Calculated properties

r2SCAN+rVV10//rev-vdW-DF2 run on Rh(CH3CH(CH2)CH3)F3 adsorbed on Al/Rh-terminated RhAl(110) (remark: the same calculation in rev-vdW-DF2 missed its lab check) finished: formation energy w.r.t. Rh(s) + CH₄(g) + HF(g) + H₂(g) = 0.86 eV
hybrid DFT (HSE06) run on H_i in amorphous InGaZnO₄ with a low mass density of 5.24 g/cm³, mean over 3 sites with 1 In + 2 Zn around the hydroxyl's O, Fermi level at the conduction band minimum, against ½H2 (remark: a learned potential made the glass; not checked against measurements) finished: energy of formation for charge state +1 = -0.46 eV
rev-vdW-DF2 run on H* on Rh(111) with 11.9 pre-adsorbed O* per nm², 1.01 nm² cell (remark: this method missed its lab check on clean surfaces) finished: energy of formation from H₂(g) = -0.12 eV, change in adsorbate binding energy from the clean surface (positive = weakened, negative = strengthened) = 0.40 eV
optB88-vdW//rev-vdW-DF2 run on CH₃N(CH₃)CHC* on Al/Ni-terminated NiAl(110) (remark: the same calculation in rev-vdW-DF2 missed its lab check) finished: reaction energy to form it from the gases CH₄, NH₃ and H₂ = 4.02 eV
hybrid DFT (HSE06) run on one added water molecule (whole or as two hydroxyls) in amorphous In-Ga-Zn oxide (In:Ga:Zn = 1:3:2), at a site beside a void where it rests at charge 0 as two hydroxyls, with O bonded to Ga at 1.81 Å, Zn at 1.97 Å, and O bonded to Ga at 1.91 Å, Ga at 2.05 Å, Zn at 2.24 Å, Fermi level at the conduction band minimum, against water vapour (remark: a learned potential made the glass; not checked against measurements, and a related check on crystals missed; without dispersion; one site in one model) finished: energy of formation for charge state 0 = -0.59 eV
r2SCAN+rVV10//rev-vdW-DF2 run on CH₂CNC adsorbed on Ru(0001) with an N precoverage of 3.9 nm⁻², 1.02 nm² cell (remark: the same calculation in rev-vdW-DF2 missed its lab check on clean surfaces; the layer rearranges into a higher form than its reference, and a lower one may exist; the search may have missed a lower arrangement of the layer) finished: reaction energy to form it from the gases CH₄, NH₃ and H₂ = 4.80 eV, change in adsorbate binding energy from the clean surface (positive = weakened, negative = strengthened) = 0.67 eV
optB88-vdW//rev-vdW-DF2 run on SiH₃SiH* on Co/Si-terminated CoSi(100) (remark: the same calculation in rev-vdW-DF2 missed its lab check) finished: ΔE_form (ref. SiH₄(g) and H₂(g)) = -1.63 eV
DFT (r2SCAN) run on O vacancy near the interface of monoclinic HfO₂(001) on amorphous SiO₂, 6.2 Å into the amorphous SiO2 from interface 2, at a site bonded to 2 Si, Fermi level at the VBM of monoclinic HfO2, against O2 molecules (remark: one site in one model; includes a wider rearrangement of the stack; not converged with the cell's size; not checked against measurements) finished: formation energy for a defect charge of +2 = 1.84 eV
RPBE//rev-vdW-DF2 run on Mo(PF) on Mo(110) (remark: the same calculation in rev-vdW-DF2 missed its lab check; some starts fell apart, so it may be short-lived) finished: formation energy w.r.t. Mo(s) + HF(g) + PH₃(g) + H₂(g) = -1.12 eV
r2SCAN+rVV10//rev-vdW-DF2 run on atomic P on Ir(111) (remark: the same calculation in rev-vdW-DF2 missed its lab check) finished: ΔE_form (ref. PH₃(g) and H₂(g)) = -2.56 eV
hybrid DFT (HSE06) run on O vacancy in the near-interface region of amorphous Al₂O₃ on (001)-oriented bixbyite In₂O₃, 5.2 Å into the amorphous Al2O3 from interface 1, at a site bonded to 3 Al, Fermi level at the VBM of bixbyite In2O3, against O2 molecules (remark: one site in one model; a nearby site is lower; a lower state of another sort isn't counted; not converged with the cell's size; a lower structure may be missing; not checked against measurements) finished: formation energy for a defect charge of +2 = 0.27 eV
optB88-vdW//rev-vdW-DF2 run on N(CH3)2 adsorbed on Si-terminated CoSi2(111) (remark: the same calculation in rev-vdW-DF2 missed its lab check) finished: reaction energy to form it from the gases CH₄, NH₃ and H₂ = 0.92 eV
r2SCAN+rVV10//rev-vdW-DF2 run on CH₃CH(CH)NC(CH₃)NCH(CH₃)CH₃* on Al/Co-terminated CoAl(110) (remark: the same calculation in rev-vdW-DF2 missed its lab check; the program warned about an electronic state; the slab's lower magnetic state isn't used) finished: reaction energy to form it from the gases CH₄, NH₃ and H₂ = 6.40 eV
DFT (r2SCAN) run on near-interfacial interstitial H in a stack of nitrided SiO₂ on the polar faces of 4H-SiC, 1.1 Å into the amorphous SiO2 from interface 1, the Si face, (0001), of 4H-SiC against nitrided SiO2, bonded to 1 C at charge +2, bonded to 1 Si at charge -1, Fermi level at the VBM of 4H-SiC, against H2 molecules (remark: one site in one model; not checked against measurements) finished: formation energy for a defect charge of +1 = -1.92 eV, formation energy for a defect charge of 0 = -0.55 eV, formation energy for a defect charge of -1 = 1.14 eV
hybrid DFT (HSE06) run on near-interface O vacancy in Si₂N₂O/Si(001), 1.8 Å into the amorphous Si2N2O from interface 2, at a site bonded to 2 Si, Fermi level at the VBM of Si, against O2 molecules (remark: one site in one model; not checked against measurements) finished: formation energy for a defect charge of +2 = 4.95 eV, formation energy for a defect charge of 0 = 5.55 eV
DD-PBE0 run on Cl interstitial in 4:1:1 (In:Ga:Zn) amorphous In-Ga-Zn oxide, at a site where it rests at charge -1 as a chloride ion, with Cl bonded to Ga at 2.57 Å, Zn at 2.72 Å, Zn at 2.82 Å, In at 2.82 Å, Fermi level at the conduction band minimum, against ½Cl2 (remark: a learned potential made the glass; not checked against measurements; one site in one model) finished: energy of formation for charge state -1 = -0.93 eV
r2SCAN+rVV10//rev-vdW-DF2 run on Ni-terminated δ-Ni₂Si(100) (axes b < a < c) with adsorbed cyclo[CH(SiCl₂)CHCHCHCH] (remark: the same calculation in rev-vdW-DF2 missed its lab check) finished: formation energy referenced to gas-phase HCl, SiH₄, CH₄ and H₂ = 1.73 eV
RPBE on r2SCAN geometries run on Ti₃SiC₂ (P6₃/mmc), neutral V_Si (remark: not checked against measurements) finished: formation energy referenced to bulk Si = 1.96 eV
rev-vdW-DF2 run on adsorbed CH on Al-terminated θ-CuAl₂(001) (remark: this method missed its lab check) finished: ΔE_form (ref. CH₄(g) and H₂(g)) = 0.74 eV
optB88-vdW//rev-vdW-DF2 run on Ta(CH₃O)₄ adsorbed on the N-terminated (10-11) surface of ε-TaN (remark: the same calculation in rev-vdW-DF2 missed its lab check) finished: formation energy w.r.t. Ta(s) + CH₄(g) + H₂O(g) + H₂(g) = -3.37 eV
rev-vdW-DF2 run on SiCl₂OC(CH₃)(CHC(CH₃)(O)) adsorbed on the silicon-terminated (011) surface of IrSi (indexed with b < a < c) (remark: this method missed its lab check; some starts fell apart, so it may be short-lived) finished: formation energy referenced to gas-phase CH₄, H₂O, SiH₄, HCl and H₂ = 0.43 eV
DFT (r2SCAN) run on interstitial fluorine in amorphous gallium zinc oxide (Ga:Zn = 1:1), at a site where it rests at charge -1 as a fluoride ion, with F bonded to Zn at 1.96 Å, Zn at 2.09 Å, Fermi level at the conduction band minimum, against ½F2 (remark: a learned potential made the glass; not checked against measurements; one site in one model) finished: energy of formation for charge state -1 = -3.48 eV
RPBE//rev-vdW-DF2 run on CH₃N/RuSi(110) (CsCl-type, Ru/Si-terminated) (remark: the same calculation in rev-vdW-DF2 missed its lab check) finished: reaction energy to form it from the gases CH₄, NH₃ and H₂ = 1.51 eV
DFT (r2SCAN) run on STHs (O-O peroxide defect, q = +2) in a-In-Zn-O (In/Zn = 1/1), mean over sites at the top of the valence band, Fermi level at the conduction band minimum, against the perfect film (remark: a learned potential made the glass; not checked against measurements, and a related check on crystals missed) finished: energy of formation for charge state +2 = 2.02 eV